DFT results

Q: What does r²SCAN give for Ir2Ni6GeSi7 (Pm) (-0.5% biaxial strain in the (001) plane)?
A: The longest distance from Ir to its first shell of neighbours is 2.900 Å and the strain normal to the (001) plane is 0.518 %.